Computed values

AgZnGaS₃ in P1, no. 1
functional: HSE06 hybrid DFT
median photon energy hν for optical transitions: 7.150 eV

MgAuBiTe₃ in P2₁/m, no. 11
functional: HSE06 hybrid DFT
remark: doubtful: it includes the strain energy of another functional's geometry
formation enthalpy: -0.37 eV per atom